Calculated properties

compound; symmetry; system; functional; a-axis lattice constant [angstrom]; length of lattice vector c [angstrom]; avg. dopant–NN distance (2 neighbors) [angstrom]; lattice volume change on a per-atom basis [%]
InLiO; P4/mmm; Zn substituting for In, under -1.5% of biaxial strain in the (001) plane (on the ordered crystal's own axes), 1 in 8; PBEsol; 2.938; 4.488; 1.832; 0.360